O11Sr4V4 (110) (C2, #5) by DFT (r2SCAN) (remark: may be polar) => specific surface energy 1.06 J/m^2
B2LaO6Sc (R-3, #148), wavelength: 589 by hybrid DFT (HSE06) => real part of the complex refractive index at 589 nm from HSE06 bands 1.79, birefringence at 589 nm from the HSE06 band structure 0.059
BaYCuSe3 (Cmcm), bands: hse06, direction: fastest, kelvin: 300, field: 100, length: 50, deformation: 3 by ensemble Monte Carlo (on r2SCAN's valleys corrected by HSE06, with an input set by hand) (remark: with an input chosen by hand) => maximum electron drift velocity 0.70 10⁷ cm/s, field required for 90% of maximum electron velocity 130 kV/cm, electron peak-velocity field 190 kV/cm, (v_peak − vd(2E_peak))/v_peak for electrons 25 %, electron drift velocity at 100 kV/cm 0.52 10⁷ cm/s, average carrier energy for electrons under a 100 kV/cm applied field 0.068 eV
MgS2Zn (Pna2_1, #33), start: r²SCAN, carriers: holes by G₀W₀@r2SCAN, with spin-orbit coupling where it matters, averaged at 300 K, over all directions => direction-averaged hole mass from G0W0 1.64 m0
Ho4H9 (I4/mmm) by DFT (r2SCAN) => formation energy -0.77 eV/atom
SnTe4Zr (Cmc2_1, #36) by r2SCAN+rVV10 => magnetization M 0.00 μB per atom
Ba4MnO8Ti (Cmmm, #65) by harmonic phonons in HSE06 (as a correction to r2SCAN's, with PBEsol+U's Born charges) => average vibrational frequency calculated with the HSE06 hybrid functional 284.8 cm^-1, HSE06 zero-point energy 53.0 meV per atom, phonon ω_min over cell-doubling q (HSE06, < 0 if imaginary) 23 cm^-1, maximum phonon frequency (HSE06) 714 cm^-1
AgGeNO (012) (Pmc2_1, #26) by DFT (r2SCAN) (remark: may be polar) => specific surface energy 1.19 J/m^2
ZnNi4O5 (C2/m), (31-2) surface by DFT (r2SCAN) => specific surface energy 1.06 J/m^2
Cu2MgGeSe4 (Pmn21), (110) surface by DFT (r2SCAN) => specific surface energy 0.30 J/m^2
Er2NiSn6 (130) (Cmmm, #65), no spin by DFT (r2SCAN) => vacuum work function 4.37 eV
CaV3O7 (Pnma) by Boltzmann equation in the hybrid HSE06 => relative coherence contribution to the lattice thermal conductivity at 300 K (BTE, HSE06) 9.07 %, mean frequency-normalised phonon linewidth at 300 K from HSE06 Boltzmann transport 1.54 %